Relaxed structures from a DFT study of interstitial H at the 90° Shockley partial in Ge (Fd-3m)

They can include metastable forms and reference structures, such as a clean host or a free molecule. Learned potentials proposed many of the starting structures, and made any amorphous part.

The defect in the dipole's cell (Ge576H, charge +1), relaxed in r2SCAN:
577
Lattice="19.6666 -19.7399 -0.006 21.9507 19.7399 -0.0039 0 0 16.0607" pbc="T T T"
Ge 24.109 -13.558 0.039
Ge 19.508 -12.732 0.039
Ge 26.375 -12.689 0.028
Ge 12.46 -10.274 0.038
Ge 19.469 -10.271 -0.006
Ge 14.8 -9.443 0
Ge 27.412 9.463 -0.002
Ge 22.743 10.286 -0.006
Ge 29.752 10.296 0.036
Ge 15.837 12.702 0.031
Ge 22.711 12.748 0.04
Ge 18.105 13.567 0.043
Ge 25.022 13.569 0.049
Ge 21.943 -16.855 0.103
Ge 17.319 -16.013 0.103
Ge 17.198 -13.553 0.054
Ge 7.799 -6.94 0.057
Ge 10.131 -6.037 0.052
Ge 10.119 -3.515 0.073
Ge 33.17 -3.018 0.109
Ge 5.275 -2.868 0.116
Ge 36.972 2.879 0.132
Ge 9.04 3.029 0.115
Ge 32.092 3.538 0.079
Ge 4.545 3.73 0.102
Ge 32.087 6.058 0.055
Ge 34.42 6.962 0.056
Ge 18.007 16.02 0.102
Ge 24.92 16.03 0.095
Ge 20.276 16.865 0.105
Ge 39.633 -0.414 0.197
Ge 2.587 0.424 0.204
Ge 4.941 -0.408 0.27
Ge 37.279 0.417 0.267
Ge 32.723 -0.64 0.549
Ge 9.485 0.652 0.549
Ge 30.344 -0.66 1.486
Ge 11.86 0.668 1.491
Ge 16.44 -0.414 1.763
Ge 23.392 -0.406 1.823
Ge 18.799 0.415 1.826
Ge 25.752 0.424 1.763
Ge 29.777 -10.226 1.934
Ge 32.089 -7.091 1.929
Ge 25.23 -6.988 1.938
Ge 20.665 -6.161 1.94
Ge 27.53 -6.185 1.914
Ge 20.772 -3.7 1.898
Ge 27.587 -3.746 1.874
Ge 13.727 -3.627 1.899
Ge 29.901 -3.041 1.859
Ge 16.129 -2.862 1.891
Ge 23.105 -2.858 1.886
Ge 19.088 2.867 1.89
Ge 26.07 2.872 1.888
Ge 12.305 3.049 1.862
Ge 28.477 3.642 1.894
Ge 21.418 3.712 1.904
Ge 14.616 3.756 1.875
Ge 14.677 6.195 1.917
Ge 21.538 6.174 1.941
Ge 16.977 7 1.94
Ge 10.122 7.1 1.935
Ge 12.433 10.235 1.939
Ge 22.962 -12.729 2.041
Ge 15.976 -10.268 2.012
Ge 22.921 -10.274 1.993
Ge 18.305 -9.451 1.996
Ge 11.291 -9.417 2.046
Ge 25.211 -9.433 1.98
Ge 18.335 -6.986 1.952
Ge 11.304 -6.908 2.047
Ge 34.359 -6.246 2.039
Ge 13.663 -6.112 1.96
Ge 28.547 6.126 1.955
Ge 7.852 6.256 2.046
Ge 30.905 6.926 2.046
Ge 23.869 7.001 1.953
Ge 16.999 9.445 1.983
Ge 30.922 9.436 2.043
Ge 23.905 9.466 1.997
Ge 19.289 10.287 1.995
Ge 26.235 10.283 2.011
Ge 19.253 12.742 2.044
Ge 18.497 -16.847 2.118
Ge 20.785 -16.015 2.104
Ge 13.679 -13.582 2.072
Ge 20.671 -13.56 2.053
Ge 16.004 -12.74 2.052
Ge 6.586 -6.143 2.07
Ge 34.3 -3.815 2.105
Ge 6.507 -3.668 2.11
Ge 36.522 -2.887 2.113
Ge 8.825 -2.766 2.12
Ge 33.389 2.776 2.124
Ge 5.692 2.896 2.119
Ge 35.71 3.683 2.106
Ge 7.912 3.826 2.111
Ge 26.212 12.756 2.051
Ge 21.545 13.572 2.054
Ge 21.439 16.029 2.104
Ge 23.73 16.858 2.112
Ge 1.474 -0.418 2.205
Ge 40.744 0.429 2.199
Ge 36.164 -0.435 2.297
Ge 6.051 0.445 2.301
Ge 8.43 -0.324 2.486
Ge 33.784 0.334 2.483
Ge 12.924 -0.31 3.573
Ge 29.274 0.32 3.567
Ge 26.875 -0.418 3.742
Ge 15.321 0.426 3.744
Ge 19.92 -0.419 3.837
Ge 22.273 0.429 3.836
Ge 28.631 -9.445 3.944
Ge 28.632 -7.026 3.926
Ge 30.947 -6.325 3.924
Ge 24.116 -6.147 3.94
Ge 30.951 -3.924 3.891
Ge 17.279 -3.697 3.904
Ge 24.217 -3.688 3.897
Ge 19.639 -2.873 3.901
Ge 26.535 -2.863 3.872
Ge 12.557 -2.76 3.897
Ge 29.65 2.769 3.891
Ge 15.662 2.872 3.874
Ge 22.56 2.883 3.9
Ge 17.977 3.699 3.898
Ge 24.921 3.709 3.901
Ge 11.257 3.932 3.895
Ge 18.088 6.158 3.942
Ge 11.262 6.333 3.931
Ge 13.577 7.035 3.929
Ge 13.579 9.454 3.949
Ge 26.376 -12.689 4.043
Ge 19.467 -10.272 4.008
Ge 26.342 -10.255 3.991
Ge 14.798 -9.445 4.014
Ge 21.778 -9.445 3.995
Ge 14.826 -6.961 3.971
Ge 21.806 -6.985 3.953
Ge 17.179 -6.163 3.954
Ge 25.027 6.175 3.953
Ge 20.398 6.999 3.953
Ge 27.381 6.975 3.967
Ge 20.432 9.458 3.997
Ge 27.414 9.46 4.012
Ge 15.868 10.266 3.996
Ge 22.742 10.287 4.009
Ge 29.753 10.294 4.048
Ge 15.837 12.7 4.047
Ge 21.948 -16.855 4.117
Ge 17.296 -16.017 4.11
Ge 17.193 -13.556 4.065
Ge 24.11 -13.558 4.054
Ge 19.504 -12.734 4.053
Ge 12.459 -10.278 4.051
Ge 7.799 -6.942 4.072
Ge 10.131 -6.038 4.066
Ge 10.118 -3.516 4.088
Ge 33.169 -3.019 4.125
Ge 5.276 -2.868 4.131
Ge 36.94 2.878 4.127
Ge 9.04 3.029 4.13
Ge 32.09 3.531 4.087
Ge 4.548 3.73 4.116
Ge 32.082 6.053 4.063
Ge 34.414 6.958 4.067
Ge 22.711 12.748 4.054
Ge 18.104 13.569 4.057
Ge 25.022 13.569 4.064
Ge 18.004 16.021 4.115
Ge 24.92 16.03 4.11
Ge 20.273 16.866 4.12
Ge 39.629 -0.413 4.212
Ge 2.588 0.423 4.219
Ge 4.942 -0.408 4.285
Ge 37.274 0.419 4.28
Ge 32.724 -0.641 4.559
Ge 9.485 0.652 4.564
Ge 30.346 -0.662 5.495
Ge 11.86 0.668 5.507
Ge 16.44 -0.414 5.776
Ge 23.391 -0.406 5.836
Ge 18.799 0.415 5.837
Ge 25.751 0.423 5.772
Ge 29.777 -10.226 5.949
Ge 32.089 -7.092 5.943
Ge 27.53 -6.186 5.928
Ge 20.772 -3.7 5.912
Ge 27.586 -3.746 5.887
Ge 13.727 -3.627 5.913
Ge 29.9 -3.042 5.872
Ge 16.129 -2.862 5.905
Ge 23.105 -2.858 5.9
Ge 19.087 2.867 5.899
Ge 26.07 2.871 5.901
Ge 12.305 3.049 5.878
Ge 28.476 3.642 5.903
Ge 21.417 3.712 5.905
Ge 14.616 3.756 5.891
Ge 14.677 6.195 5.933
Ge 15.976 -10.268 6.026
Ge 22.921 -10.274 6.007
Ge 18.305 -9.451 6.01
Ge 25.211 -9.433 5.994
Ge 18.335 -6.986 5.966
Ge 25.229 -6.988 5.952
Ge 20.665 -6.161 5.955
Ge 13.663 -6.112 5.973
Ge 28.547 6.127 5.969
Ge 21.539 6.174 5.955
Ge 16.977 7 5.956
Ge 23.869 7.001 5.964
Ge 10.122 7.1 5.95
Ge 16.999 9.445 5.998
Ge 23.905 9.466 6.01
Ge 12.433 10.234 5.954
Ge 19.289 10.287 6.01
Ge 26.235 10.284 6.023
Ge 18.496 -16.847 6.12
Ge 20.784 -16.016 6.113
Ge 13.679 -13.582 6.082
Ge 20.67 -13.56 6.065
Ge 16.004 -12.741 6.066
Ge 22.962 -12.729 6.055
Ge 11.291 -9.418 6.059
Ge 11.304 -6.908 6.061
Ge 34.359 -6.246 6.055
Ge 6.587 -6.143 6.085
Ge 34.299 -3.815 6.12
Ge 6.507 -3.668 6.125
Ge 36.522 -2.886 6.128
Ge 8.825 -2.767 6.135
Ge 33.388 2.776 6.132
Ge 5.692 2.896 6.135
Ge 35.709 3.683 6.119
Ge 7.912 3.826 6.126
Ge 7.852 6.256 6.062
Ge 30.905 6.926 6.053
Ge 30.922 9.436 6.057
Ge 19.253 12.742 6.058
Ge 26.212 12.757 6.065
Ge 21.545 13.572 6.068
Ge 21.439 16.029 6.118
Ge 23.73 16.858 6.126
Ge 1.475 -0.418 6.22
Ge 40.745 0.429 6.211
Ge 36.164 -0.435 6.311
Ge 6.05 0.445 6.316
Ge 8.43 -0.324 6.501
Ge 33.783 0.334 6.495
Ge 12.925 -0.31 7.588
Ge 29.267 0.31 7.574
Ge 26.867 -0.422 7.753
Ge 15.323 0.426 7.759
Ge 22.266 0.428 7.847
Ge 28.632 -7.027 7.94
Ge 30.948 -6.327 7.939
Ge 30.951 -3.926 7.903
Ge 17.278 -3.697 7.919
Ge 24.214 -3.69 7.911
Ge 19.637 -2.874 7.915
Ge 26.533 -2.867 7.886
Ge 12.557 -2.759 7.912
Ge 19.916 -0.419 7.851
Ge 29.651 2.756 7.897
Ge 15.665 2.872 7.889
Ge 22.539 2.882 7.908
Ge 17.982 3.698 7.912
Ge 24.89 3.713 7.895
Ge 11.257 3.933 7.911
Ge 11.262 6.334 7.946
Ge 13.577 7.036 7.945
Ge 19.468 -10.272 8.022
Ge 26.341 -10.256 8.006
Ge 14.8 -9.444 8.029
Ge 21.779 -9.445 8.01
Ge 28.631 -9.446 7.959
Ge 14.826 -6.96 7.985
Ge 21.806 -6.985 7.967
Ge 17.179 -6.163 7.968
Ge 24.116 -6.148 7.955
Ge 18.089 6.157 7.957
Ge 25.024 6.178 7.967
Ge 20.398 6.998 7.967
Ge 27.38 6.98 7.977
Ge 13.579 9.454 7.964
Ge 20.432 9.458 8.012
Ge 27.412 9.464 8.026
Ge 15.869 10.267 8.011
Ge 22.743 10.286 8.023
Ge 21.943 -16.855 8.13
Ge 17.316 -16.014 8.119
Ge 17.197 -13.554 8.077
Ge 24.109 -13.558 8.069
Ge 19.507 -12.733 8.067
Ge 26.375 -12.689 8.057
Ge 12.46 -10.275 8.065
Ge 7.799 -6.941 8.087
Ge 10.131 -6.037 8.081
Ge 10.119 -3.515 8.103
Ge 33.169 -3.018 8.14
Ge 5.275 -2.868 8.146
Ge 36.968 2.878 8.123
Ge 9.04 3.03 8.146
Ge 32.09 3.541 8.096
Ge 4.545 3.729 8.131
Ge 32.087 6.06 8.07
Ge 34.42 6.962 8.079
Ge 29.752 10.295 8.061
Ge 15.837 12.701 8.063
Ge 22.711 12.748 8.069
Ge 18.104 13.569 8.073
Ge 25.022 13.569 8.078
Ge 18.006 16.021 8.129
Ge 24.92 16.03 8.125
Ge 20.275 16.865 8.135
Ge 39.633 -0.414 8.225
Ge 2.587 0.424 8.233
Ge 4.941 -0.408 8.3
Ge 37.28 0.418 8.291
Ge 32.723 -0.639 8.573
Ge 9.486 0.652 8.579
Ge 30.335 -0.675 9.498
Ge 11.86 0.668 9.521
Ge 16.441 -0.413 9.792
Ge 23.378 -0.409 9.849
Ge 25.736 0.416 9.78
Ge 28.395 3.661 9.846
Ge 27.529 -6.19 9.943
Ge 27.582 -3.751 9.902
Ge 20.768 -3.701 9.927
Ge 13.727 -3.626 9.928
Ge 29.899 -3.054 9.889
Ge 16.13 -2.862 9.92
Ge 23.1 -2.862 9.914
Ge 18.8 0.415 9.854
Ge 19.089 2.867 9.916
Ge 26.01 2.869 9.9
Ge 12.306 3.049 9.893
Ge 21.419 3.712 9.925
Ge 14.618 3.756 9.906
Ge 14.678 6.195 9.948
Ge 15.98 -10.263 10.04
Ge 22.92 -10.275 10.023
Ge 29.777 -10.225 9.964
Ge 18.308 -9.449 10.025
Ge 25.211 -9.435 10.009
Ge 32.089 -7.09 9.959
Ge 18.336 -6.985 9.981
Ge 25.228 -6.99 9.967
Ge 20.665 -6.162 9.97
Ge 13.664 -6.111 9.988
Ge 28.538 6.14 9.988
Ge 21.536 6.174 9.97
Ge 16.977 6.999 9.971
Ge 23.866 7.002 9.978
Ge 10.122 7.101 9.966
Ge 16.999 9.444 10.013
Ge 23.904 9.467 10.025
Ge 12.433 10.235 9.97
Ge 19.29 10.286 10.025
Ge 26.234 10.285 10.038
Ge 18.494 -16.847 10.139
Ge 20.783 -16.016 10.13
Ge 13.691 -13.573 10.092
Ge 20.67 -13.56 10.081
Ge 16.015 -12.735 10.079
Ge 22.961 -12.73 10.07
Ge 11.292 -9.416 10.073
Ge 11.304 -6.906 10.076
Ge 34.359 -6.245 10.071
Ge 6.586 -6.143 10.1
Ge 34.3 -3.812 10.135
Ge 6.507 -3.668 10.14
Ge 36.525 -2.888 10.142
Ge 33.468 2.769 10.091
Ge 5.69 2.897 10.15
Ge 35.769 3.693 10.12
Ge 7.911 3.826 10.141
Ge 7.852 6.257 10.077
Ge 30.907 6.927 10.058
Ge 30.92 9.44 10.073
Ge 19.254 12.742 10.073
Ge 26.212 12.758 10.08
Ge 21.546 13.572 10.083
Ge 21.44 16.028 10.133
Ge 23.73 16.858 10.141
Ge 8.825 -2.766 10.15
Ge 1.475 -0.418 10.235
Ge 40.745 0.429 10.227
Ge 36.174 -0.436 10.325
Ge 6.05 0.445 10.331
Ge 8.43 -0.324 10.516
Ge 33.793 0.327 10.508
Ge 12.925 -0.31 11.604
Ge 29.205 0.209 11.587
Ge 26.805 -0.459 11.775
Ge 15.323 0.426 11.775
Ge 30.954 -3.922 11.923
Ge 17.28 -3.694 11.935
Ge 24.197 -3.704 11.928
Ge 19.639 -2.872 11.932
Ge 26.512 -2.897 11.904
Ge 12.558 -2.76 11.928
Ge 19.917 -0.418 11.868
Ge 22.269 0.428 11.867
Ge 29.218 2.647 11.904
Ge 15.665 2.872 11.905
Ge 22.545 2.883 11.93
Ge 17.982 3.698 11.929
Ge 24.9 3.714 11.932
Ge 11.258 3.932 11.926
Ge 19.466 -10.273 12.039
Ge 26.341 -10.255 12.022
Ge 14.811 -9.433 12.045
Ge 21.776 -9.449 12.025
Ge 28.631 -9.444 11.974
Ge 14.83 -6.952 12.001
Ge 21.8 -6.991 11.983
Ge 28.632 -7.025 11.956
Ge 30.949 -6.325 11.956
Ge 17.183 -6.159 11.984
Ge 24.109 -6.159 11.971
H 30.907 2.998 12.026
Ge 18.089 6.157 11.973
Ge 25.017 6.179 11.983
Ge 11.262 6.334 11.961
Ge 13.577 7.035 11.96
Ge 20.398 6.998 11.983
Ge 27.369 6.982 11.997
Ge 13.579 9.454 11.979
Ge 20.432 9.458 12.027
Ge 27.411 9.466 12.042
Ge 15.869 10.266 12.026
Ge 22.743 10.286 12.039
Ge 21.943 -16.855 12.147
Ge 17.313 -16.015 12.141
Ge 17.196 -13.555 12.095
Ge 24.109 -13.557 12.085
Ge 19.506 -12.734 12.083
Ge 26.375 -12.688 12.073
Ge 12.472 -10.252 12.082
Ge 7.799 -6.94 12.102
Ge 10.131 -6.038 12.096
Ge 10.119 -3.515 12.118
Ge 4.545 3.73 12.146
Ge 32.487 3.672 12.145
Ge 32.112 6.138 12.096
Ge 34.457 6.99 12.098
Ge 29.751 10.295 12.079
Ge 15.838 12.7 12.078
Ge 22.711 12.748 12.084
Ge 18.105 13.567 12.087
Ge 25.022 13.569 12.094
Ge 18.007 16.02 12.144
Ge 24.92 16.03 12.141
Ge 33.171 -3.01 12.154
Ge 5.276 -2.868 12.162
Ge 39.634 -0.414 12.242
Ge 2.587 0.424 12.249
Ge 36.963 2.876 12.157
Ge 9.04 3.03 12.161
Ge 20.276 16.865 12.15
Ge 4.941 -0.408 12.315
Ge 37.28 0.415 12.31
Ge 32.715 -0.626 12.583
Ge 9.485 0.652 12.594
Ge 30.339 -0.656 13.538
Ge 11.86 0.668 13.537
Ge 16.441 -0.413 13.807
Ge 25.733 0.415 13.816
Ge 20.768 -3.701 13.945
Ge 27.586 -3.747 13.921
Ge 13.727 -3.626 13.944
Ge 29.902 -3.042 13.904
Ge 16.13 -2.862 13.937
Ge 23.099 -2.862 13.934
Ge 23.377 -0.41 13.872
Ge 18.8 0.415 13.871
Ge 19.09 2.867 13.933
Ge 26.013 2.868 13.948
Ge 12.306 3.049 13.908
Ge 21.42 3.712 13.945
Ge 14.618 3.755 13.921
Ge 22.921 -10.274 14.039
Ge 29.777 -10.225 13.98
Ge 18.309 -9.449 14.042
Ge 25.211 -9.433 14.025
Ge 32.089 -7.091 13.975
Ge 18.336 -6.985 13.998
Ge 25.229 -6.989 13.984
Ge 20.665 -6.162 13.986
Ge 27.531 -6.187 13.96
Ge 13.664 -6.111 14.005
Ge 28.401 3.655 14.002
Ge 28.537 6.14 13.996
Ge 14.678 6.194 13.963
Ge 21.536 6.174 13.987
Ge 16.977 6.999 13.986
Ge 23.866 7.002 13.998
Ge 10.122 7.101 13.981
Ge 16.999 9.444 14.029
Ge 23.904 9.467 14.042
Ge 12.434 10.235 13.985
Ge 19.29 10.287 14.041
Ge 20.783 -16.016 14.147
Ge 13.693 -13.569 14.124
Ge 20.67 -13.56 14.098
Ge 16.017 -12.734 14.099
Ge 22.962 -12.729 14.086
Ge 15.98 -10.262 14.058
Ge 11.291 -9.416 14.093
Ge 11.304 -6.906 14.092
Ge 34.359 -6.244 14.084
Ge 6.586 -6.143 14.116
Ge 34.301 -3.81 14.149
Ge 7.852 6.257 14.092
Ge 30.905 6.928 14.104
Ge 30.919 9.44 14.089
Ge 26.234 10.284 14.056
Ge 19.253 12.742 14.089
Ge 26.212 12.757 14.096
Ge 21.546 13.572 14.099
Ge 21.44 16.028 14.149
Ge 18.495 -16.847 14.159
Ge 6.507 -3.668 14.155
Ge 36.528 -2.892 14.159
Ge 8.825 -2.766 14.165
Ge 40.745 0.429 14.243
Ge 33.482 2.772 14.242
Ge 5.69 2.896 14.165
Ge 35.779 3.699 14.169
Ge 7.911 3.826 14.156
Ge 23.73 16.858 14.157
Ge 1.475 -0.418 14.251
Ge 36.175 -0.442 14.342
Ge 6.05 0.445 14.347
Ge 8.43 -0.324 14.531
Ge 33.794 0.314 14.529
Ge 12.925 -0.31 15.619
Ge 29.265 0.312 15.617
Ge 26.867 -0.421 15.792
Ge 15.323 0.426 15.79
Ge 30.951 -3.924 15.938
Ge 24.215 -3.69 15.943
Ge 19.637 -2.874 15.948
Ge 26.533 -2.867 15.919
Ge 12.557 -2.759 15.943
Ge 19.916 -0.419 15.885
Ge 22.266 0.428 15.887
Ge 29.651 2.756 15.943
Ge 15.665 2.872 15.92
Ge 17.982 3.698 15.945
Ge 11.257 3.932 15.94
Ge 26.341 -10.255 16.037
Ge 21.779 -9.445 16.041
Ge 28.631 -9.445 15.99
Ge 14.826 -6.96 16.017
Ge 21.806 -6.985 15.999
Ge 28.632 -7.027 15.972
Ge 30.947 -6.325 15.97
Ge 17.179 -6.163 16
Ge 24.116 -6.148 15.986
Ge 17.278 -3.697 15.951
Ge 22.541 2.882 15.952
Ge 24.893 3.713 15.967
Ge 18.089 6.157 15.989
Ge 25.023 6.178 15.999
Ge 11.262 6.334 15.976
Ge 13.577 7.036 15.975
Ge 20.398 6.998 16
Ge 27.379 6.979 16.018
Ge 13.579 9.454 15.994
Ge 20.432 9.458 16.043
Ge 15.868 10.267 16.04
